Task: estimate the GGA-PBEsol result for chalcopyrite ZnSnP₂ (+0.8% uniaxial strain along [001]).
Answer: calculated VBM–CBM gap 0.76 eV
As measured, unstrained ZnSnP2 (I-42d) has a band gap of 1.66 eV.

Task: estimate the HSE result for ScNi₄Ga in F4̄3m, no. 216.
Answer: calculated VBM–CBM gap 0.00 eV

Task: estimate the vdW-DF-cx result for geikielite (MgTiO₃).
Answer: calculated VBM–CBM gap 3.62 eV
In the lab, it shows a band gap of 3.7 eV (geikielite).

Q: What does r²SCAN+D4 give for ordered CuGa₀.₅Al₀.₅Se₂ in I4̄, no. 82?
A: The calculated VBM–CBM gap is 0.99 eV.
When CuGa0.5Al0.5Se2 (alloy) is measured, the band gap is 2.21 eV (single crystal, 10 K, from A exciton series, wavelength-modulated reflectivity).

Task: estimate the GGA-PBEsol result for SrNi₂In₃ in P6/mmm, no. 191.
Answer: calculated VBM–CBM gap 0.00 eV

Task: estimate the HISS result for CdAg6Al in P-6m2.
Answer: calculated VBM–CBM gap 0.00 eV

Task: estimate the GW (G0W0 from HSE06) result for AlAsO₄ in Cmcm, no. 63.
Answer: calculated VBM–CBM gap 6.57 eV

Q: What does DD-r²SCANH give for KB₂SbO₆ in R3̄, no. 148?
A: The calculated VBM–CBM gap is 7.78 eV.